With HISS+SOC, we obtain for K2PbSnAs2 (P3m1) a computed band gap of 0.70 eV.
Calculations on Cd_In in In2 Mg6 Pt1 (P31m) (1 in 12) with r2SCAN+SOC yield a DOS within ~0.4 eV of EF of 0.334 states/eV per atom.
Calculations on Zr_Ta in Ge2 Ta1 Ti1 V2 (P4mm) (1 in 4) with r²SCAN yield a DOS within ~0.4 eV of EF of 0.470 states/eV per atom.
Calculations on Mg7 Sc1 (I4/mmm) with DFT-LDA yield a DOS within ~0.4 eV of EF of 0.572 states/eV per atom.
Calculations on Ca1 Cu1 Y2 (110) (P4/mmm) (4.9 Å film) with HSE yield a WF of 2.94 eV.
With PET-OMat-S (machine-learned potential), we obtain for Al5 Co1 Cu2 Ru1 (Imm2) a bulk modulus of 97 GPa.
Calculations on Ag1 Pt4 (10-11) (R-3m) (9.5 Å film) with PET-MAD-S 1.6 (machine-learned potential) yield a γ_surf of 1.75 J/m².
With GAM, we obtain for the (001) surface of RbTiSe2 (C2/c) (8.3 Å film) a largest atomic spin magnetic moment of 0.942 Bohr magnetons.
With HSE, we obtain for S_W^× (site 2 of 3) in Mo1 S2 Te6 W3 (Pmm2) (48-atom cell) a computed largest spacing between adjacent energy levels near the Fermi level of 0.500 eV and a computed occupied-unoccupied gap of 0.500 eV.
With GGA-PBEsol, we obtain for Sc_Co^× in Au2 Co1 Sc3 (P4/mmm) (24-atom cell) an average nearest-neighbor outward relaxation at the defect site of 0.131 Å and a maximum change in position of a host atom of 0.217 Å.
With r²SCAN, we obtain for Ga1 P1 Sr1 (100) (Pnma) (10.8 Å film) (remark: doubtful) a WF of 3.67 eV.
With r²SCAN, we obtain for Fe4 Ni3 Pd2 Pt1 (110) (P4mm) (3.7 Å film) a γ_surf of 2.09 J/m².
With HSE06+D3, we obtain for a 2D form of Bi1 I2 O2 Y1 (P4mm) (3 layers) (remark: doubtful) an EA of 4.89 eV.
With r2SCAN+SOC, we obtain for Au1 In1 Pd4 (100) (C2/m) (12.6 Å film) (remark: doubtful: it includes the strain energy of another functional's geometry) a γ_surf of 1.57 J/m².
Calculations on Hf1 Sb1 Ti2 (001) (Cmcm) (7.8 Å film) with r²SCAN yield an average distance from each atom to its closest neighbor of 2.790 Å, an extent of the slab's atomic coordinates along the surface normal of 6.537 Å and a minimum distance between any two atoms of 2.660 Å.
Calculations on Si_Al (site 5 of 8) in ordered AlP0.5As0.5 (P3m1) (1 in 32) with DFT-LDA (remark: doubtful: the moment doesn't fit the electron count, so bands are partly filled on this k-mesh) yield a net spin magnetization integrated over the cell of 0.551 Bohr magnetons and a largest atomic spin magnetic moment of 0.062 Bohr magnetons.
Calculations on Pb_Bi in Bi1 Cs1 O2 (C2/c) (1 in 8) with r2SCAN+rVV10 yield a substitutional energy of 1.30 eV.
Calculations on Ir substituting for Ge in GeS2 (I-42d) (1 in 10) with DD-RSH-CAM yield a net spin magnetization integrated over the cell of 1 Bohr magnetons and a largest atomic spin magnetic moment of 0.542 Bohr magnetons.
Calculations on Pd_Mg in magnesium aluminate (I41/amd) (1 in 4) with DD-r2SCANH (remark: doubtful: the run may have ended in a false, metastable or unconverged electronic or spin state) yield a computed largest spacing between adjacent energy levels near the Fermi level of 1.838 eV and a computed occupied-unoccupied gap of 0.000 eV.
With r2SCAN+SOC, we obtain for the (101) surface of Ca2LaZn3 (P4/mmm) (10.3 Å film) a DOS within ~0.2 eV of EF of 0.850 states/eV per atom.
Calculations on ordered InTe0.25S0.75 (Pm) with r²SCAN yield a CBM effective mass of 0.35 m₀.
Calculations on Rh25 Zr2 (R-3m) (far pair) with TM yield a DOS within ~0.4 eV of EF of 1.287 states/eV per atom.
Calculations on Os_Fe in Fe1 Hf4 Pt1 (P4/mcc) (1 in 4) with DFT-LDA (remark: doubtful: it includes the strain energy of another functional's geometry) yield a substitutional energy of -0.16 eV.
Calculations on Va_Si^× in Ge3 Ir4 Si1 Y2 (P-4m2) (40-atom cell) with mTASK yield a DOS within ~0.4 eV of EF of 0.423 states/eV per atom.